compound, system, method, remark, "E_seg at the most stable site (reference: most stable site in bulk Mo, negative = bound) [eV]"
O at the (114)[1-10] Σ9 STGB of bcc Mo, segregant areal density 1.19 nm^-2, GGA-PBEsol, the same calculation in r2SCAN missed its lab check, -2.35